bare Cu(111), C atom (bonded to O and 2 C, and to Cu of the surface; C-O 1.31 Å, C-C 1.40 to 1.53 Å, C-surface Cu 2.36 Å) of intact adsorbed hexafluoroacetylacetone (enol), coverage 1.14 per nm² / r2SCAN ΔSCF on r2SCAN+rVV10 geometries (remark: not checked against measurements) / core-level C 1s binding-energy shift (relative to C bonded to O and 2 C in gaseous Hhfac, 1.23, 1.43 and 1.54 Å from its heavy neighbours, after adding the adsorbate-free surface's work function): -3.91 eV / initial-state part of the C 1s shift (relative to C bonded to O and 2 C in gaseous Hhfac, 1.23, 1.43 and 1.54 Å from its heavy neighbours, after adding the adsorbate-free surface's work function): -0.56 eV / final-state (screening) part of the C 1s shift (relative to C bonded to O and 2 C in gaseous Hhfac, 1.23, 1.43 and 1.54 Å from its heavy neighbours, after adding the adsorbate-free surface's work function): -3.35 eV
loss of one H atom from adsorbed CH2CH to the W(110) surface, leaving CH2C* and H* / optB88-vdW//rev-vdW-DF2 (remark: not checked against measurements) / reaction energy at infinite separation of the adsorbed species: -0.19 eV
tetragonal (P42/nmc) Hf0.5Zr0.5O2 doped with Si on 3.12% of the cation sites, plus uncompensated vacancies on 1.56% of the O sites, stress-free, one quasi-random Zr16Hf15SiO63 cell / GGA-PBEsol (remark: not checked against measurements) / shortest pseudocubic lattice parameter: 5.048 angstrom / intermediate axis length of the pseudocubic unit cell: 5.051 angstrom / max(a_pc, b_pc, c_pc): 5.152 angstrom
polar orthorhombic (Pca21) ZrO2 with Lu on 6.25% of the cation sites and compensating vacancies on 1.56% of the O sites, (111) film at +2% biaxial strain, one quasi-random Zr30Lu2O63 cell, single domain, axis 1 the long one and 3 along the polarization as counted from fluorite / r2SCAN+rVV10 (remark: not checked against measurements) / e33: -1.27 C m⁻² / e31: -2.02 C m⁻² / e32: -1.99 C m⁻² / e15: -0.27 C m⁻² / e24: 0.80 C m⁻²
monoclinic-phase HfO2(001) capacitor with TaC(001) electrodes, Hf atom (bonded to 6 O at 2.02 to 2.24 Å and 1 C at 2.74 Å; 2.8 Å into the monoclinic HfO2(001) from the electrode's outer plane) in a stack / r²SCAN (remark: one small model of the interface) / net atomic charge of Hf from Bader analysis of the ground state: 2.69 e / electron gain on the core-hole atom in bands within about 1 eV of the Fermi level: 0.60
isolated system of one neutral magnesium atom and one neutral bismuth atom, lowest electronic state found / scalar-relativistic r2SCAN / E_HOMO at R = 0.25 Å: -3.46 eV / E_HOMO at R = 0.3 Å: -2.90 eV / E_HOMO at R = 0.35 Å: -2.36 eV / E_HOMO at R = 0.4 Å: -2.18 eV / E_HOMO at R = 0.45 Å: -2.14 eV / E_HOMO at R = 0.5 Å: -2.14 eV
the reactant complex of the gas-phase protolysis SiHCl3 + HN(CH3)2 → SiCl3N(CH3)2 + H2, singlet / ωB97X-D3(BJ) / Si-H bond length (bond that breaks during the reaction): 1.47 angstrom / bond order (Mayer) of the Si–H bond broken on going from reactants to products: 0.92 / H-N bond length (bond that breaks during the reaction): 1.02 angstrom / bond order (Mayer) of the H–N bond broken on going from reactants to products: 0.94 / r(Si–N) for the bond made in the reaction: 2.17 angstrom / Mayer bond order (MBO) of the Si–N bond created during the reaction: 0.49
L10 PdCd / RPBE + Boltzmann transport (remark: the same calculation in r2SCAN missed its lab check) / λ_a at 295 K, electron mean free path from (ρλ)_a/ρ_ph,a: 30.2 nm / EMFP at 295 K, ∥ c (ρλ product / phonon-limited resistivity): 35.8 nm / current-weighted electron mean free path along the a axis at 295 K: 33.4 nm / λ_e along c (current-weighted, T = 295 K): 36.4 nm
4H-SiC (space group P63mc), interstitial Ir, net spin 1 μB at charge 0 and 0 μB at charge -1 / r2SCAN + one-dimensional multiphonon theory with HSE06 coupling (remark: such values missed their lab check badly, and real capture can be far faster) / direct multiphonon-emission cross section for conduction-band electron capture at 300 K, q = 0: 6.7e-17 cm²
PtAl (space group P2_13, No. 198), freestanding 0.95-nm-diameter nanowire oriented along the [100] direction, 24 atoms per repeat, as Al12Pt12 / PBEsol on rescaled r2SCAN geometries (remark: not checked against measurements) / per-atom excess energy E_exc vs. bulk (0 K): 0.765 eV per atom / surface excess energy based on nominal area at 0 K: 2.02 J m⁻²
alpha-AlF3 (01-12), 5-fold coordinated site, reaction Al(NMe3)2* + 3 F* → Al vacancy + AlF3(NMe3)2(g) at a top Al atom (originally bonded to 5 F), 1.92 nm² cell / rev-vdW-DF2//r2SCAN+rVV10 (remark: not checked against measurements; a state may be metastable) / desorption energy of the volatile etch product: 2.58 eV
Al(N(CH3)2)I2* → Al(N(CH3)2)I* + I* on the Al-terminated Al3Ti(110) surface / RPBE//rev-vdW-DF2 / intrinsic activation energy of the surface step, from the adsorbed reactant: 0.04 eV / transition-state level on the energy profile, with the gas-phase reactant as zero: -1.31 eV
CH3CHCH adsorbed on Al/Ni-terminated NiAl(110) / rev-vdW-DF2 (remark: this method missed its lab check) / energy of formation from CH4(g) and H2(g): 2.81 eV
alpha-Al2O3 (space group R-3c), Ba on Al's site, charge -1, Ba relaxed off the site, no free-carrier scattering, 1e20 defects/cm³, 300 K, relaxation-time approximation / PBEsol (partly with r2SCAN force constants) + T-matrix and Boltzmann transport (remark: the same calculation in r2SCAN missed its lab check on dopants that give free carriers; the defect's scattering is probably a little low) / frequency at which the cumulative κ_L reaches 50% of its total: 4.6 THz / phonon mean free path ℓ at which the normalised accumulated κ is 50%: 35 nm
reaction Ti(CH3CH(CH3)O)3* → Ti(CH3CH(CH3)O)2* + CH3CH(CH3)O* on N/Ti-terminated TiN(100) / rev-vdW-DF2 / Ti-O bond length in the transition state (breaking bond): 3.27 angstrom / magnitude of the imaginary frequency at the transition state in the rigid-slab approximation: 74 cm-1 / net atomic Bader charges summed over the adsorbate in the transition state: -0.73 e / zero-point vibrational energy correction to the forward reaction barrier: -0.04 eV
Pca2_1 ZrO2 (010) slab in vacuum (6 cation layers), polar axis c, at +1.5% biaxial strain, bare / r2SCAN+rVV10 (remark: not checked against measurements; it may have no barrier to the lower form; only metastable) / E_surf (mean of both faces, relative to the equally strained crystal): 2.01 J m⁻² / excess energy over the strain-free bulk monoclinic polymorph (P21/c): 630.0 meV per cation / energy relative to the most stable structure found for this film: 27 meV per cation / vacuum-level difference ΔE_vac between the two sides (absolute value): 0.00 eV
initially bare monoclinic HfO2(-111), after replacing 1.5 O per nm² by 2 Br each, reaction O(surface) + 2 HBr(g) → 2 Br(surface) + H2O(g), 1.31 nm² cell / HSE06//r2SCAN+rVV10 (remark: not checked against measurements) / coverage-averaged reaction energy, 0 → this coverage: -1.95 eV / ΔE_r averaged over the coverage interval starting at 0.8 nm⁻² and ending at this coverage: -1.84 eV
clean (100) surface of germanium with p(2×2) ordering of buckled dimers, surface Ge atom (bonded to 2 Ge, and to 2 O of the adsorbate; 0.7 Å below the adsorbate-free surface's top heavy atom; one of 2 alike) beside reacted O2 (split into 2 × O (on Ge)), coverage 0.78 per nm² / r2SCAN+rVV10 (remark: other products may be lower) / minimum Ge–Ge bond length: 2.46 angstrom / maximum Ge–Ge bond length: 2.57 angstrom / min. Ge-O bond length (O in adsorbate): 1.81 angstrom / longest Ge–O bond length to the adsorbate: 1.97 angstrom
O-vacancy defect in a-In-Ga-Zn-O of metal composition In:Ga:Zn = 1:3:6 (atomic), 154-atom sample no. 1, Fermi level at the conduction band minimum, against ½O2 / HISS (remark: a learned potential made the glass; not checked against measurements) / min. E_f over sites (charge state +2): 3.49 eV / min. E_f over sites (charge state 0): 2.85 eV
amorphous indium gallium zinc oxide with an atomic ratio of In:Ga:Zn = 4:1:1, In atom (bonded to 6 O; 3.27 Å from the defect) at interstitial H (charge +1; as a hydroxyl; nearest metals Ga at 2.5 Å, In at 2.5 Å, In at 2.5 Å, Zn at 2.7 Å and In at 3.3 Å) / r²SCAN (remark: not checked against measurements; a learned potential made the glass; without the cell's charged background, about 0.2 eV higher per unit of positive charge; with the core hole its sign may differ) / initial-state indium 1s core-electron binding energy minus its mean value in the film without defects: -0.27 eV / In 1s binding energy shift without final-state effects, relative to the same atom in the absence of the defect: 0.15 eV
P21/c Hf0.5Zr0.5O2 with 6.25% of the cations replaced by Ti, clamped to the polar phase's (001) plane at +1% biaxial strain, in its own lowest orientation, one quasi-random Hf15Zr15Ti2O64 cell / HSE06 on r2SCAN+rVV10 geometries (remark: not checked against measurements) / ΔE vs. polar Pca21 film: -55.4 meV per formula unit
ZrAl (space group Cmcm, No. 63), Al interstitial / r²SCAN (remark: not checked against measurements) / activation volume for migration along the a axis: -1.7 Å3 / attempt frequency for hops along the a axis (Vineyard theory): 23 THz / magnitude of the imaginary frequency at the saddle point for migration along a: 1.6 THz
gas-phase dissociative ionization e⁻ + TiCp(NMe2)3 → Ti(NMe2)3⁺ + Cp + 2 e⁻ / ωB97M-V//ωB97X-D3(BJ) (remark: not checked against measurements) / thermochemical threshold E_th(0 K): 9.03 eV
rutile modification of TiO2, (111) film at 0% biaxial strain, space group P42/mnm / r2SCAN+rVV10 (remark: not checked against measurements) / average bond length d_av of Ti: 1.954 angstrom / minimum bond length around Ti: 1.945 angstrom / ECoN(Ti): 6 / largest deviation of Ti from its ideal lattice site: 0.00 angstrom / largest deviation of O from its ideal lattice site: 0.00 angstrom